formula  space group  case  functional  remark  result
cubic Ag3Pt  Pm-3m  -  phonons alone in PBEsol, at 300 K, with spin-orbit coupling  -  electron-phonon resistivity at 300 K (SOC included) 3.25 uOhm cm; conduction-electron mean free path at 300 K with spin-orbit effects included 34.7 nm
Cu2MgSiSe2S2  C2  -  r2SCANh  without LO-TO splitting  highest optical phonon frequency at Γ 474 1/cm
Sc2Ni12P7  P-6  -  r2SCAN  -  shear modulus 74 GPa; Young's modulus E 198 GPa
orthorhombic ZnBa2As2  Ibam  -  HSE06  -  calculated min. direct gap 1.33 eV; calculated E_g^SOC 1.11 eV
rhombohedral In2Pd15La2  R-3m  -  r2SCAN  -  net magnetic moment μ 0.00 μ_B/atom
(112)-oriented tetragonal Mn2LaGe2 surface  I4/mmm  -  r2SCAN  -  work function Φ 3.97 eV
orthorhombic In2ZnAg6  Cmcm  -  Meep, on r2SCAN  -  wire-grid polarisation extinction ratio for 248 nm light 11.6 dB; transmission of the wire grid at 248 nm 37 %
pseudocubic Si3P4  P-43m  -  HSE06  -  calculated band gap E_g 1.01 eV
monoclinic Ga2Sb2C4N2H16Se7  C2/c  -  r2SCAN+rVV10  -  mass per unit volume 3.52 g/cc; energy above the lowest-energy combination of other phases 19 meV atom⁻¹; atomization energy per atom 3.60 eV atom⁻¹
trigonal SnZrSe4  P-3m1  temperature: 600, bands: hse06, carriers: electrons, doping: 19  derived from AMSET without the carriers' screening of phonons (r2SCAN's bands fitted to HSE06's, with spin-orbit coupling), and from the phonons' Boltzmann equation (r2SCAN+rVV10)  -  dimensionless figure of merit at 600 K, optimised over electron concentration, with the phonon thermal conductivity scaled from 300 K 0.218
monoclinic W2GaNaO8  P2/c  -  HSE06  -  calculated min. direct gap 4.86 eV; mass per unit volume 7.00 g/cc; energy above the lowest-energy combination of other phases 9 meV atom⁻¹
ZnBeSi2N4  Pc  start: r²SCAN  GW (G₀W₀@r2SCAN)  -  calculated band gap E_g 6.55 eV